According to r2SCAN+rVV10, YRu3B2(10-11) surface (P6/mmm) has a work function φ of 4.2 eV.